Calculated properties

1. one adsorbed chromium atom on a dimerized Si(100)-(2×1) surface whose dimer atoms each carry a single chlorine atom: rev-vdW-DF2 (remark: the same calculation in r2SCAN+rVV10 missed its lab check on barriers; the adatom is metastable, as it's lower once it enters or rearranges the surface) surface migration energy by the hopping mechanism, easiest direction 0.150 eV
2. one O atom on free-standing graphene with a six-atom hole (one ring) whose 6 rim atoms are replaced by O: RPBE-D3(0) on r2SCAN+rVV10 geometries (remark: r2SCAN+rVV10 missed the one such barrier measured; the top is that of leaving the landing site, not of the opening itself; changing places with one of the sheet's atoms may be far easier; partly strain, at r2SCAN+rVV10's lattice constant) energy of the penetration transition state with respect to the isolated atom -0.20 eV, saddle-point energy for passage through the sheet, referenced to ½ O2 2.69 eV, transition-state energy for passing through, relative to an adatom on the pristine sheet 1.62 eV